First-principles data

Crystal  Symmetry  Method  ΔH_f [eV per atom]  experimental value
Ni3O4  Cmmm  hybrid DFT (HSE06)  -1.2  -
ScInB  P-3m1  r²SCAN+rVV10  -0.6  -
SnI2  P-3m1  r²SCAN+rVV10  -0.5  SnI2 (C2/m): formation enthalpy = -143.9 kJ/mol (298.15 K)
Ta2Te2O11  C2/c  hybrid DFT (HSE06)  -1.8  -